| Compound | Symmetry | Case | Theory | Remark | Result | experimental value |
|---|---|---|---|---|---|---|
| lanthanum hexaboride | Pm-3m, no. 221 | - | TPSS | - | density of states within about 0.2 eV of the Fermi energy 0.125 states/eV per atom | - |
| Pb2TiMnO6 | P4/mmm | - | DFT-LDA | - | density of states within about 0.2 eV of the Fermi energy 0.159 states/eV per atom; electron spin polarization in an energy window around E_F 83.93 %; highest spin moment of any atom 2.546 μB | - |
| Sn3C | P3m1, no. 156 | - | DFT-LDA | - | density of states within about 0.2 eV of the Fermi energy 0.512 states/eV per atom; ⟨v_F⟩ 6.104 10⁵ m/s | - |
| NiO | Fm-3m | - | DFT (PBEsol) | not the ground state | density of states within about 0.2 eV of the Fermi energy 0.886 states/eV per atom; ⟨v_F⟩ 3.660 10⁵ m/s; electron spin polarization in an energy window around E_F -20.88 %; highest spin moment of any atom 0.912 μB | ordered moment = 1.77 μB (for Ni) |
| Ta2WCN2 | Pm, no. 6 | +1.2% uniaxial strain parallel to [001] | r2SCAN meta-GGA | - | density of states within about 0.2 eV of the Fermi energy 0.132 states/eV per atom; energy relative to the unstrained structure 2.132 meV/atom; uniaxial tensile stress (negative in compression) 5.134 GPa | - |
| TmAu2In | Fm-3m, no. 225 | at the lattice parameters of TmCu2In | DFT (PBE) | - | density of states within about 0.2 eV of the Fermi energy 3.114 states/eV per atom; ⟨v_F⟩ 1.178 10⁵ m/s; electron spin polarization in an energy window around E_F -86.41 %; highest spin moment of any atom 1.366 μB | - |
| cubic perovskite PbMoO3 | Pm-3m, no. 221 | - | r2SCAN meta-GGA | - | density of states within about 0.2 eV of the Fermi energy 0.398 states/eV per atom; isotropic shear modulus μ (Hill approximation) 53.34 GPa; polycrystalline Young's modulus (Hill) 147.4 GPa; C11 332.5 GPa; C12 145.7 GPa; C44 36.00 GPa | - |
| TiMg | P-6m2, no. 187 | - | DFT (PBEsol) | - | density of states within about 0.2 eV of the Fermi energy 1.072 states/eV per atom; ⟨v_F⟩ 2.639 10⁵ m/s; relative energy E_rel vs. the CuPt-type polymorph 23.73 meV/atom | - |
| ScMn2Sb2 | P-3m1, no. 164 | (0001)-plane biaxial strain: +2.4%, cell clamped out of plane | PW91 | - | density of states within about 0.2 eV of the Fermi energy 0.819 states/eV per atom; highest spin moment of any atom 3.380 μB | - |
| SnGe | P63mc | - | PBE+D3(BJ) | doubtful | density of states within about 0.2 eV of the Fermi energy 0.039 states/eV per atom | - |
| WC-type niobium nitride | P-6m2, no. 187 | - | DFT (PBEsol) | - | density of states within about 0.2 eV of the Fermi energy 0.116 states/eV per atom | - |
| TaVSe5 | I4mm, no. 107 | - | r2SCAN meta-GGA | - | density of states within about 0.2 eV of the Fermi energy 0.482 states/eV per atom; electron spin polarization in an energy window around E_F 61.13 %; highest spin moment of any atom 1.270 μB | - |